[r2SCAN meta-GGA] WMnFeAl (F-43m), +1% biaxial strain in the (001) plane: calculated band gap = 0.00 eV
[HSE06 hybrid DFT] orthorhombic TaAlSi (Fdd2, No. 43): calculated band gap = 0.00 eV